Formula, System, Functional, Remark, Result
O_i point defect near the interface of a-HfO2 on a-InGaZnO4, "within amorphous InGaZnO4 at 5.9 Å from interface 2, bonding changes from 1 In + 1 O + 1 Zn at charge 0 to 1 Ga + 1 In + 1 Zn at charge -2", TASK, one site in one model; shallow levels aren't counted; its depth differs with its charge, stable charge state at the VBM of amorphous InGaZnO4 0.00 e; equilibrium charge state at EF = EC in a-InGaZnO4 -2 e
"V_O complex with 2 N replacing 2 neighboring O, near the a-Al2O3/a-InGaZnO4 interface", 0.6 Å from interface 1 on the amorphous Al2O3 side, TASK, one site in one model; shallow levels aren't counted; involves a charge at which two N have bonded as N2 or its anion; includes a wider rearrangement of the stack, stable charge state at the VBM of amorphous InGaZnO4 6 e